First-principles data

## GaN(1-100) with an overlayer of Si3N4, model's 2 N atoms bonded to three Ga and one H in the GaN in a stack
PBEsol on HSE06 geometries results
remark: atoms' shifts narrowly missed their lab check; one small model of the interface
mean initial-state N 1s BE shift vs. the mean line inside the GaN: -0.02 eV
minimum initial-state N 1s core-level shift relative to the mean line inside the GaN: -0.07 eV
maximum initial-state N 1s binding energy shift relative to the average line inside the GaN: 0.03 eV